Calculated properties

| formula | system | theory | remark | −E_ads, relative to the free atom (positive for stable adsorption) [eV] |
|---|---|---|---|---|
| adsorbed Ti monomer on clean α-Al2O3(0001) | unreacted adsorbed state | r2SCAN+rVV10 | this method missed its lab check | 3.37 |
| single Au adatom on the Ir(111) surface | unreacted adsorbed state | RPBE | the same calculation in r2SCAN+rVV10 missed its lab check | 2.42 |
| Rh/Si(100)-p(2×2) (single adatom, clean surface with buckled dimers) | including reactive configurations with the surface | r2SCAN+rVV10 | this method missed its lab check; an atom lies within the surface; it reacts with the surface, and a lower structure may well be missing | 5.32 |
| individual Sn adatom on a bare (100)-oriented cubic TaN substrate with structural distortion | unreacted adsorbed state | r2SCAN+rVV10 | this method missed its lab check; the slab's magnetism may be an artefact; a soft, vacancy-free slab, unlike the real crystal | 3.55 |
| isolated Cu atom on pristine Pnma-NiSi(010) (b < a, c) | including reactive configurations with the surface | RPBE | the same calculation in r2SCAN+rVV10 missed its lab check; it reacts with the surface, and a lower structure may well be missing; the thin slab distorts; the surface is metastable, as it has a lower form | 3.20 |
| single Sn adatom on the W(110) surface | unreacted adsorbed state | RPBE | the same calculation in r2SCAN+rVV10 missed its lab check | 3.89 |
| a single Co adatom on bare NiAl(110) | unreacted with the surface | r2SCAN+rVV10 | this method missed its lab check | 3.65 |
| single Ir adatom on α-cristobalite SiO2(101) with 4.9 F per nm² | unreacted adsorbed state | HSE06+D3(BJ)//r2SCAN+rVV10 | the same calculation in r2SCAN+rVV10 missed its lab check; an atom lies within the surface; rests on an intact structure that is metastable against reacting with the surface | 0.57 |
| single Al adatom on a free monolayer of MoS2, with one top S in 16 missing | unreacted adsorbed state | PBEsol | the same calculation in r2SCAN+rVV10 missed its lab check | 2.96 |
| isolated Co adatom on H-covered Ru(0001) (1 ML H, fcc sites) | including reactive configurations with the surface | RPBE | the same calculation in r2SCAN+rVV10 missed its lab check; it reacts with the surface, and a lower structure may well be missing | 2.52 |
| isolated Sn adatom on clean β-Mo2N(001) | unreacted adsorbed state | r2SCAN+rVV10 | this method missed its lab check; the slab's magnetism may be an artefact | 4.50 |
| Al_1 on clean TiN(100) | unreacted adsorbed state | RPBE | the same calculation in r2SCAN+rVV10 missed its lab check | 2.09 |
| Ir_1 on clean MgO(100) | unreacted adsorbed state | r2SCAN+rVV10 | this method missed its lab check | 2.08 |
| single Pt adatom on the Ti(0001) surface | unreacted adsorbed state | r2SCAN+rVV10 | this method missed its lab check; the slab's magnetism may be an artefact | 7.20 |
| single W adatom on the Cu(100) surface | unreacted adsorbed state | r2SCAN+rVV10 | this method missed its lab check | 3.53 |
| lone Au adatom on W-terminated WC(0001) with nothing else adsorbed | unreacted adsorbed state | PBEsol | the same calculation in r2SCAN+rVV10 missed its lab check | 4.05 |
| Mo_1 on clean TaC(100) | unreacted adsorbed state | RPBE | the same calculation in r2SCAN+rVV10 missed its lab check | 2.80 |
| single Pd adatom on clean tetragonal W2N(001) (β-Mo2N structure) | unreacted adsorbed state | r2SCAN+rVV10 | this method missed its lab check; the slab's magnetism may be an artefact; the surface is metastable, as it has a lower form | 4.81 |
| W_1 on clean InP(110) | including reactive configurations with the surface | r2SCAN+rVV10 | this method missed its lab check; it reacts with the surface, and a lower structure may well be missing | 5.29 |
| a single Fe adatom on monolayer WSe2 | unreacted with the surface | rev-vdW-DF2 | the same calculation in r2SCAN+rVV10 missed its lab check | 1.54 |
| W_1 on clean GaN(10-10) | unreacted adsorbed state | r2SCAN+rVV10 | this method missed its lab check | 4.20 |
| Rh on 1L 1T-PtSe2 (one adsorbed atom) | unreacted adsorbed state | PBEsol | the same calculation in r2SCAN+rVV10 missed its lab check | 3.86 |
| Pt on 1L 1T-HfS2 (one adsorbed atom) | including reactive configurations with the surface | rev-vdW-DF2 | the same calculation in r2SCAN+rVV10 missed its lab check; it reacts with the surface, and a lower structure may well be missing; the program warned about an electronic state | 4.61 |
| single Cu adatom on bare Si0.5Ge0.5(100), with buckled dimers (p(2×2)) | unreacted adsorbed state | rev-vdW-DF2 | the same calculation in r2SCAN+rVV10 missed its lab check | 2.46 |
| isolated W atom on a single MoSe2 layer | unreacted adsorbed state | r2SCAN+rVV10 | this method missed its lab check; rests on an intact structure that is metastable against reacting with the surface | 1.58 |
| single Sb adatom on monolayer h-BN | unreacted adsorbed state | r2SCAN+rVV10 | this method missed its lab check | 0.17 |
| Au_1 on clean ZrN(100) | unreacted adsorbed state | RPBE | the same calculation in r2SCAN+rVV10 missed its lab check | 2.64 |
| isolated Ir adatom on clean β-Si3N4(0001) | unreacted adsorbed state | r2SCAN+rVV10 | this method missed its lab check; the surface is metastable, as it has a lower form | 6.01 |
| a single Ni adatom on bare monoclinic HfO2(-111) | unreacted with the surface | HSE06+D3(BJ)//r2SCAN+rVV10 | the same calculation in r2SCAN+rVV10 missed its lab check; rests on an intact structure that is metastable against reacting with the surface | 1.81 |
| single Cu atom adsorbed on the bare (-111) surface of monoclinic ZrO2 | unreacted adsorbed state | HSE06+D3(BJ)//r2SCAN+rVV10 | the same calculation in r2SCAN+rVV10 missed its lab check | 1.27 |
| Ni_1 on clean AlN(10-10) | unreacted adsorbed state | r2SCAN+rVV10 | this method missed its lab check | 2.84 |